Computed values

DFT (r2SCAN) gives La2Au4InGe3 in P-4m2 a resistivity times mean free path along worst axis of 29.8 ×10⁻¹⁶ Ω m².